First-principles data

When FeCo3 [Pmmn] (at 5 GPa) is calculated with DFT (PBEsol), the maximum first-shell bond length around cobalt is 2.465 Å and the volume change is -2.229 %. We ran DFT (PBEsol) on CoNiCu3 [Imm2] and found that its maximum first-shell bond length around cobalt is 2.517 Å. When NiCo3Si8 [Cmmm] (-2.4% biaxial strain in the (001) plane) is calculated with DFT (r2SCAN), the maximum first-shell bond length around cobalt is 2.296 Å and the out-of-plane strain ε⊥ for the (001) orientation is 1.946 %. When Co2NiCu2 [C2/m] (+1% uniaxial strain along [010]) is calculated with DFT (PBEsol), the maximum first-shell bond length around cobalt is 2.534 Å and the average strain perpendicular to the loading direction is -0.306 %. We ran DFT (r2SCAN) on MoRu4Co3 [Cmm2] (at 1.5 GPa) and found that its maximum first-shell bond length around cobalt is 2.710 Å and its volume change is -0.547 %. When Co2Pt [Cmcm] (-1.2% uniaxial strain along [100]) is calculated with DFT (PBEsol), the maximum first-shell bond length around cobalt is 2.684 Å and the average strain perpendicular to the loading direction is 0.437 %. When TaCoTe2 [P21/c] (at 3 GPa) is calculated with r2SCAN+D3(BJ), the maximum first-shell bond length around cobalt is 2.865 Å and the volume change is -6.191 %. We ran DFT (r2SCAN) on Co2C [Pnnm] and found that its maximum first-shell bond length around cobalt is 1.888 Å.